Computed values

When C19H14O4 (P-1, No. 2) is calculated with r2SCAN+rVV10, the electron effective mass is 15.00 m_e.

When MgHfZr2 (P4/mmm) is calculated with DFT-r2SCAN, the real relative permittivity (n² − k²) at 633 nm is -5.3 and the ε2 at 633 nm is 23.